Computed values

crystal  space group  system  method  calculated electronic band gap [eV]
tetragonal Rb2Cd2F4BrCl  I4mm, tetragonal  at 1 GPa  PBE0  5.4